α-Al₂O₃ (R3̄c, no. 167), tantalum interstitial (Taᵢ), total magnetic moment 1 μB for q = +2 and 2 μB for q = +1 / DD-r²SCAN (remark: one charge is never the lowest (negative U)) / charge-state transition level (2+/+) referenced to the VBM: 6.29 eV / charge-state transition level (2+/+) under the CBM: 3.86 eV
O_i in a-In-Ga-Zn-O (In:Ga:Zn = 3:2:1), site where it relaxes to a peroxide ion at charge 0, O bonded to In (2.11, 2.34, 2.56 Å) and its partner O bonded to In (2.17, 2.26, 2.31 Å) / HISS (remark: a learned potential made the glass; not checked against measurements, and a related check on crystals missed; a single hole may be bound too weakly; one site in one model; a lower form exists; includes a lasting rearrangement of the glass) / charge-state transition level (-/2-) under the CBM: 1.67 eV / charge-state transition level (-/2-) referenced to the VBM: 1.77 eV
amorphous In-Ga-Zn-O (In:Ga:Zn = 5:1:6), interstitial H (charge -1) / DFT (r2SCAN) (remark: not checked against measurements; a learned potential made the glass; with the core hole its sign may differ; some sites include a lasting rearrangement of the glass; most sites probably have a lower form) / 1σ dispersion of the initial-state O 1s binding energy shift among 28 sites, averaged per site over O within 4 Å of the defect, relative to the same atoms without the defect: 0.12 eV
a-Al₂O₃ on bixbyite-type In₂O₃(001), O vacancy (charge 0; 0.1 Å into the amorphous Al2O3 from the interface; nearest its centre are In at 1.7 Å, Al at 1.9 Å and O at 2.0 Å) in a stack / PBEsol on HSE06 geometries (remark: atoms' shifts narrowly missed their lab check; one small model of the interface; includes a wider rearrangement of the stack) / initial-state In 3d BE with the defect minus that without it, for one atom 1.7 Å from the defect center: 0.63 eV / initial-state Al 2p BE with the defect minus that without it, for one atom 1.9 Å from the defect center: 0.17 eV / initial-state O 1s BE with the defect minus that without it, for one atom 2.0 Å from the defect center: 0.97 eV / initial-state O 1s BE with the defect minus that without it, for one atom 2.1 Å from the defect center: 0.39 eV / initial-state In 3d BE with the defect minus that without it, for one atom 2.2 Å from the defect center: 0.28 eV / initial-state O 1s BE with the defect minus that without it, for one atom 2.6 Å from the defect center: -1.38 eV
Mo(110) with no preadsorbed species, band of the Al-O stretch of O bonded to Al, C and two Mo (mixed with the skeletal bend at O bonded to Al, C and two Mo; skeletal bend at Mo bonded to Al, 10 Mo and O; the higher in wavenumber of 2 such; one mode per cell) at the reacting site after the step AlMe2(OiPr) → AlMe(OiPr)* + Me*, 1.1 nm² supercell / DFT (PBEsol) (remark: such values missed their lab check in r2SCAN+rVV10; the product may have lower forms) / harmonic frequency: 471 cm⁻¹
F-43m phase of ZnTe with Cu-for-Zn substitution at 6.25% of the Zn positions (doping level 1.1×10²¹ cm⁻³), ordered neutral dopants, r2SCAN+rVV10 lattice parameters of the pristine host, spin-orbit coupling neglected / TASK on r²SCAN geometries (remark: not checked against measurements) / valence-band shift ΔEv relative to the undoped crystal, aligned at the host cores: 0.252 eV / VBM spectral weight: 85 % / Cu character of the VBM: 16 % / dopant-induced CB edge shift (host-core reference): 0.092 eV / Bloch spectral weight of the CB edge: 98 % / Cu character at the bottom of the conduction band: 1.3 %
the aqueous cleavage of the Ge-Ge bond of Ge(OGeH3)3-GeH3 (a cluster model of germanium under its native oxide) by HF2⁻, 3 further explicit waters, etchant at 1 mol/L, associative path / ωB97M-V/C-PCM//B3LYP-D4 (remark: this method missed its lab check; rough, as its top isn't a saddle; ωB97M-V's barriers for Ge and SiGe are far above those from measured etch rates) / overall free-energy barrier ΔG‡ (25 °C, largest climb from the reactants or any earlier minimum): 148.2 kJ mol⁻¹ / log10 of the pseudo-first-order Eyring rate constant per bond in s⁻¹ at 25 °C and 1 mol/L etchant: -13.2
amorphous In-Ga-Zn oxide (In:Ga:Zn = 1:1:4), O atom (bonded to 1 In and 2 Zn at 1.92 to 2.13 Å), defect-free, quenched sample 6 / HSE06 on r²SCAN geometries (remark: such values missed their lab check; a learned potential made the glass) / ¹⁷O quadrupole coupling C_Q (eQV_zz/h): 4.54 MHz
aqueous-phase scission of the aluminum–nitrogen bond in Al(OH)F(H₂O)-NHAl(OH)₂(H₂O) (a molecular model for AlN) by HF, explicit solvation by 3 further H2O, 1 mol dm⁻³ etchant, mechanism in which the metal first coordinates the new ligand / PBE0-D3(BJ)/SMD//B3LYP-D4 (remark: this method missed its lab check; the metal has fewer neighbors than in many solids, so may react far more easily than its film; the metal may hold too few waters; ωB97M-V's barriers on metals are below measured ones; forms with a further bridge, which can be much lower, were left out) / overall free-energy barrier ΔG‡ (25 °C, largest climb from the reactants or any earlier minimum): 54.5 kJ mol⁻¹ / log10 of the pseudo-first-order Eyring rate constant per bond in s⁻¹ at 25 °C and 1 mol/L etchant: 3.2
amorphous Ga-Zn oxide (Ga:Zn = 1:5), O atom (neighbours Ga at 1.88 Å (which has 4 O), Zn at 1.95 Å (4 O), Zn at 1.99 Å (4 O), Zn at 2.01 Å (5 O)), defect-free, quenched sample 3, 1 eV broadening, energy scale calibrated to ZnO's measured peak / r²SCAN with a full core hole (remark: not checked against measurements; a learned potential made the glass) / O K-edge XAS peak cross-section (1st of 3 peaks): 0.96 Mb / O K-edge XAS peak cross-section (peak 2 of 3): 1.02 Mb / O K-edge absorption cross section at the 3rd of 3 peaks: 0.52 Mb
TaC (Fm3̄m, no. 225), scandium diffusion by exchange with a vacancy, substituting for Ta, as a complex with a vacant Ta site / RPBE on r²SCAN geometries (remark: not checked against measurements) / impurity–vacancy binding energy (positive if attractive): -0.10 eV
reaction Rh(cod)(Cp)* → Rh(Cp)* + cod* on Rh(111) precovered with 10.2 H per nm², 1.57 nm² cell, cod: 1,5-cyclooctadiene / rev-vdW-DF2 (remark: this method missed its lab check on clean surfaces' barriers; DFT didn't follow the whole path) / activation energy from the adsorbed reactant: 1.64 eV
amorphous In-Ga-Zn-O (In:Ga:Zn = 3:1:1), O atom (neighbours Zn at 2.12 Å (which has 5 O), In at 2.12 Å (6 O), In at 2.13 Å (6 O), Zn at 2.14 Å (6 O)), quenched sample no. 8, free of defects, convolved with a 1 eV broadening function, energies calibrated on the observed peak of ZnO / r²SCAN with a full core hole (remark: such values missed their lab check; a learned potential made the glass) / X-ray absorption onset E_onset at the O K edge (0.25 Mb criterion): 531.35 eV / E_centroid (O K-edge XAS, 528–548 eV): 538.43 eV / energy of the 1st of 2 peaks in the oxygen K-edge X-ray absorption spectrum: 533.2 eV / position of the 2nd of 2 oxygen K-edge absorption peaks: 539.3 eV
m-ZrO₂, tungsten at the zirconium position (WZr), charge +1, spin 1/2, about C1 symmetry, nucleus: W with 7 O at 1.91 to 2.24 Å, part of the defect and with the most spin / DD-PBE0 on HSE06 geometries / spin-up minus spin-down electron count in the atom's Voronoi cell: 0.750 electrons
O vacancy with added 2 H near the interface of Al-doped HfO2/SiO2 on Si(001), 0.5 Å into the amorphous SiO2 from interface 2, the first interface of SiO2 with HfO2 / TASK (remark: one site in one model; one charge is only metastable; the passivant doesn't stay bonded at the defect; the same calculation in HSE06 missed its lab check) / (+2/0) charge transition level above the Si VBM: -0.80 eV
Si-I, pair made of substitutional gold and a vanadium interstitial, charge +2, spin 1, about C2v symmetry, nucleus: Si with 4 Si at 2.35 to 2.36 Å, 4.8 Å from the atom with the most spin, mean of 2 alike / hybrid DFT (HSE06) (remark: the isotropic part lacks core polarization) / ²⁹Si a_iso: -9.68 MHz / ²⁹Si dipolar hyperfine coupling T (A∥ = a_iso + 2T): 0.99 MHz
amorphous In-Ga-Zn-O (In:Ga:Zn = 1:1:2), O atom (bonded to 1 Ga and 3 Zn; 3.02 Å from the defect) at an O vacancy (charge 0; the missing O was bonded to 2 Ga and 1 Zn; nearest metals Zn at 1.5 Å, Ga at 1.8 Å, Ga at 2.1 Å, Zn at 3.1 Å and Zn at 3.3 Å) / LAK on r²SCAN geometries (remark: such values missed their lab check; a learned potential made the glass; includes a lasting rearrangement of the glass) / ¹⁷O quadrupole coupling C_Q (eQV_zz/h): 3.00 MHz
BP (F-43m) with Ge on 6.25% of the B sites (2.7×10²¹ cm⁻³), periodic array of neutral dopants, at the undoped r2SCAN lattice, no spin-orbit coupling / TASK on r²SCAN geometries (remark: the same calculation in HSE06 missed its lab check) / optical effective mass m*_opt from rigidly filling the undoped host's conduction band with as many electrons: 0.418 m_0 / unscreened Drude plasma frequency of the pure host with equivalent rigid-band electron doping: 2.97 eV
ordered Hf₀.₅Zr₀.₅O₂ (Pc, no. 7), pair made of gallium at the hafnium position and nitrogen at the oxygen position (GaHf–NO), polar orthorhombic phase, Hf and Zr in alternate (001) planes, charge +3, spin 1/2, on the O site with 1 Hf and 2 Zr at a mean 2.11 Å, about C1 symmetry, nucleus: O with 1 N at 1.35 Å, 1 Hf at 2.16 Å and 1 Zr at 2.36 Å, 1.35 Å from the atom with the most spin / PBEsol on HSE06 geometries / ¹⁷O isotropic hyperfine coupling constant: -3.64 MHz / axial component of the ¹⁷O hyperfine tensor, (A∥ − A_iso)/2: -21.2 MHz / ¹⁷O CQ: -12.0 MHz / spin-up minus spin-down electron count in the atom's Voronoi cell: 0.122 electrons
Hf(NH)Br₄ on the Hf/N-terminated (100) surface of HfN / rev-vdW-DF2 / Bader charge on the adsorbate (net): -1.44 e / adsorption-induced work function change at a coverage of one adsorbate per 1.03 nm²: 1.93 eV / highest adsorbate normal-mode frequency (harmonic approximation): 3431 cm⁻¹
gaseous NbO(OMe)2, name: dimethoxooxoniobium / binary-encounter-Bethe (BEB) theory on G0W0 levels//ωB97X-D3(BJ) (remark: not checked against measurements) / σ_max (total electron-impact ionization): 16.2 Å² / peak position of the electron-impact ionization cross section: 82 eV
gas-phase ligand-exchange reaction ScH₂Br + BH₃ → ScH₃ + BH₂Br / PW6B95-D3(BJ)//ωB97X-D3(BJ) (remark: not checked against measurements) / reaction enthalpy ΔHr (298 K): 142.8 kJ mol⁻¹
the aqueous equilibrium [Ba(H2O)9]²⁺ + HPO4²⁻ ⇌ [Ba(HPO4)(H2O)7] + 2 H2O, ligand, in any protonation state: phosphate / PBE0-D3(BJ)/SMD//B3LYP-D4 with no outer waters (remark: the same calculation in ωB97M-V/SMD missed its lab check; the method's mean absolute error on like measurements is 10.0 log units) / common logarithm of the equilibrium binding constant at 25 °C: 9.7
atomic H adsorbed on Al-terminated γ-TiAl(110) precovered with 4.4 Al(CH3) per nm², 1.37 nm² surface supercell / RPBE//rev-vdW-DF2 (remark: the same calculation in rev-vdW-DF2 missed its lab check on clean surfaces) / formation energy E_f with respect to gaseous H₂: 0.18 eV / change in adsorbate binding energy from the clean surface (positive = weakened, negative = strengthened): 0.59 eV
amorphous gallium-zinc oxide (1:2 Ga:Zn), O atom (bonded to 1 Ga and 3 Zn; 3.29 Å from the defect) at interstitial H (charge +1; as a hydroxyl; nearest metals Zn at 2.3 Å, Zn at 2.4 Å, Ga at 2.5 Å, Zn at 2.5 Å and Zn at 2.5 Å) / DFT (r2SCAN) (remark: such values missed their lab check; a learned potential made the glass) / ¹⁷O quadrupole coupling C_Q (eQV_zz/h): -2.64 MHz / quadrupole asymmetry parameter η: 0.22
hexacoordinate site on the (011̄2) face of GaF₃, reaction GaBr* + F* + SiBr4(g) → GaBr2* + SiFBr3(g) at a top Ga atom (originally bonded to 6 F), surface unit cell of 2.01 nm² / ωB97M-V//r²SCAN+rVV10 (remark: not checked against measurements; a state may be metastable) / ligand uptake energy (negative = exothermic): -0.51 eV
3-layer stack of α-In2Se3-type In2S3 (fourfold side up) in AcBbA BaCcB CbAaC stacking, registry given bottom first, anions in caps / optB86b-vdW (remark: not checked against measurements; rough, as the gap is nearly or fully closed) / V_2 − V_1 (mean electrostatic potential at each layer's atoms, layers numbered from the bottom): 729.2 mV / V_3 − V_2 (mean electrostatic potential at each layer's atoms, layers numbered from the bottom): 757.3 mV
α-cristobalite SiO₂(101) with a single-silanol density of 4.9 nm⁻², band of the torsion of OH bonded to Si (one mode per cell) at the reacting site after the step O-HfCl3* + MeNH2 → O-HfCl2(NHMe)* + HCl (earlier: HfCl4 binds at O-H and loses Cl as HCl), 1.6 nm² supercell / rev-vdW-DF2 (remark: not checked against measurements; the product may have lower forms) / per-cell infrared absorption intensity for light polarized normal to the surface: 0.4 km/mol
sphalerite-structure GaN:(Ca,Sn) with 16.7 at.% Ca and 16.7 at.% Sn relative to all cations, fully relaxed Ga₃₂Ca₈Sn₈N₄₈ supercell, one special quasi-random structure / HSE06 on r²SCAN+rVV10 geometries (remark: not checked against measurements) / energy relative to the wurtzite phase: 27.0 meV per formula unit
Ni(CH₂CHCH₂)₂* dissociation to Ni(CH₂CHCH₂)* + CH₂CHCH₂* on Ni₂Al₃(101̄1)-Al / harmonic transition-state theory on r²SCAN+rVV10//rev-vdW-DF2 (remark: the same calculation in rev-vdW-DF2 missed its lab check on barriers) / lg(k_fwd/s⁻¹) at 200 °C: 9.9 / lg(k_fwd/s⁻¹) at 300 °C: 10.3 / lg(k_fwd/s⁻¹) at 400 °C: 10.7 / log10 of the site-normalized backward rate constant in s⁻¹ at unit coverages, 300 °C: 2.6 / log10 of the reaction probability per incident gas molecule at 300 °C: 0.0
superlattice of alternating (110) layers of perovskite BaTiO₃ and BaZrO₃, 2 and 2 cation planes in turn, stress-free, space group Pma2, pseudocubic axes a ≤ b / PBEsol on r²SCAN+rVV10 geometries (remark: not checked against measurements) / average BEC of Zr along a: 6.55 e / average Zr Born charge Z* parallel to b: 6.55 e / mean zirconium Born dynamical charge along c: 6.12 e / average BEC of O along a: -3.06 e / average O Born charge Z* parallel to b: -3.06 e / mean oxygen Born dynamical charge along c: -2.79 e
Sb on Ti's site in amorphous Ru50Ti50, mean over sites / RPBE on r²SCAN geometries (remark: not checked against measurements; a learned potential made the glass; only 1 site gave a value; sites were chosen for an easy hop of the host's atom) / binding energy to a neighboring Ti vacancy (positive = attractive): 0.33 eV / Em (hop into adjacent Ti vacancy): 0.65 eV